Simulation summary

r2SCAN+rVV10 run on moganite (silica) (#15) finished: density = 2.74 g/cm³, energy above competing phases = -377 meV/atom, cohesive energy = 6.56 eV/atom [measured: SiO2 (moganite, C2/c): density = 2.52 g/cm³; SiO2 (phase not stated): cohesive energy = 424 kcal/mol]
r2SCAN meta-GGA run on C₅Hf₂Sc₄ (#10) finished: density = 6.43 g/cm³, energy above competing phases = 74 meV/atom, cohesive energy = 6.81 eV/atom, states at Fermi level = 0.35 per eV per atom
r2SCAN meta-GGA run on N₁₅V₁₄ (#187) finished: density = 6.23 g/cm³, energy above competing phases = 59 meV/atom, cohesive energy = 5.98 eV/atom, states at Fermi level = 0.19 per eV per atom
r2SCAN meta-GGA run on Ge₃V₅ (#193) finished: density = 6.85 g/cm³, energy above competing phases = 39 meV/atom, cohesive energy = 4.76 eV/atom, states at Fermi level = 0.69 per eV per atom